DFT results

beta-Si₃N₄, (Hf_Si + P_Si) complex, defect charge -3, C1 point symmetry
functional: r²SCAN
remark: further local modes may be missing
average distance between the defect P atom and 2 neighboring N atoms: 1.841 Å
total magnetic moment (spin contribution): 0 μ_B